Calculated properties

Crystal & Case & Functional & Remark & Hf 4f7/2 binding energy shift relative to the substrate peak [eV] & Hf 4f7/2 core-level shift excluding final-state screening, relative to the same line of the substrate [eV] & Final-state (screening) contribution to the Hf 4f7/2 binding energy shift from the substrate line [eV] \\
\hline
clean ($\bar{1}$11)-oriented monoclinic HfO$_{2}$ surface & surface Hf atom (bonded to 6 O and H; 0.9 Å below the adsorbate-free surface's top heavy atom) beside reacted B2H6 (rearranged), surface concentration Γ = 0.76 nm⁻² & r2SCAN ΔSCF on r2SCAN+rVV10 geometries & its lab check passed, but had no case like this; other products may be lower; less sure for a transition metal in a compound & 0.07 & -0.01 & 0.08 \\